1. gaseous IrCp(py)⁻, doublet, rearranged, anion of: (cyclopentadienyl)(pyridine)iridium: ωB97X-D3(BJ) (remark: the ion is at best metastable) Ir-N distance 3.488 Å
2. gaseous Ir(NMe2)2⁻, singlet, anion of: bis(dimethylamido)iridium: ωB97X-D3(BJ) Ir-N distance (center to ligand) 1.900 Å, N-Ir-N angle 179 degrees